Crystal & Space group & Case & Functional & Remark & Result \\
\hline
NaTiSSe & #25 & - & DFT-PBEsol & - & density of states within about 0.2 eV of the Fermi level 0.657 states/eV per atom; spin polarisation near the Fermi level 71.87 %; largest spin moment on one atom 0.713 μB \\
Cd₄SSe₃ & #10 & 6 GPa & rev-vdW-DF2 & doubtful & density of states within about 0.2 eV of the Fermi level 0.154 states/eV per atom \\
GaSbTe3 & R3m & - & DFT (LDA) & - & density of states within about 0.2 eV of the Fermi level 0.347 states/eV per atom; elastic constant C11 67.69 GPa; elastic constant C12 38.79 GPa; elastic constant C13 29.46 GPa; elastic constant C33 44.89 GPa; elastic constant C44 -1.12 GPa \\
Pt2Au2CdGe & P-6m2 & on the lattice of Ni2Au2CdGe & DFT-PBE & - & density of states within about 0.2 eV of the Fermi level 0.412 states/eV per atom \\